formula; space group; case; method; remark; result
beta-Si3N4; -; interstitial iridium, μ_tot(q = -1) = 0 μB, μ_tot(q = -2) = 1 μB; HISS; "one charge is never the lowest (negative U); such values missed their lab check"; "vertical photoionization energy (electron release from charge -2) 2.52 eV; vertical emission energy if radiative (hole capture at charge -2) 4.10 eV"
o-HfO2; Pca21; tantalum-on-hafnium substitution, μ_tot(q = -2) = 1 μB, μ_tot(q = -3) = 0 μB, q = -3 in a metastable atomic configuration; r2SCAN; "one charge is never the lowest (negative U); such energies were too low in their lab check"; "vertical photoionization energy (electron release from charge -3) 1.60 eV; vertical emission energy if radiative (hole capture at charge -3) 3.34 eV"
InGaZnO4; P2/m; technetium-on-gallium substitution, cation-ordered structure, total magnetic moment 3 μB for q = +1 and 4 μB for q = 0; r2SCAN; "one charge would lose its carrier to a band; such energies were too low in their lab check"; "vertical photoionization energy (electron release from charge 0) 1.08 eV; vertical emission energy if radiative (hole capture at charge 0) 0.72 eV"
β-Ga2O3; C2/m; As on O's site, on the O site with 4 Ga neighbours at a mean 2.01 Å, net spin 0 μB at charge +3 and 1 μB at charge +2, in a metastable form at charge +2; r2SCAN; "it has rearranged away from the named sites; one charge is never the lowest (negative U); such energies were too low in their lab check"; vertical photoionization energy (electron release from charge +2) 2.25 eV